Calculated properties

formula  space group  method  theoretical max. energy gap near E_F [eV]  theoretical ε(lowest unoccupied) − ε(highest occupied) [eV]
tetragonal Cd5Hg3Te8 (cadmium mercury telluride)  P-4  hybrid DFT (HSE06)  0.879  0.879